Simulation summary

With r2SCAN, we obtain for Mg at the Σ3 (111)[1-10] symmetric tilt grain boundary in bcc Mo (one solute atom per 0.69 nm²) (remark: not checked against measurements) an E_seg^FS (substitutional site in bulk Mo → most stable site on either fracture surface, negative = bound) of -1.78 eV.
With r2SCAN, we obtain for Nb at the coincidence interface of Mo(110) with N-terminated TiN(111) (one solute atom per 0.98 nm², matched at 14:13 surface cells, rotated by 0.8°, TiN strained by 0.2% and -2.7%) (remark: not checked against measurements; an idealized interface, with no sites tried inside the TiN; the fracture surfaces are metastable) an E_seg^FS, solute from a bulk substitutional site in Mo to the TiN fracture surface (negative = binding) of -2.25 eV.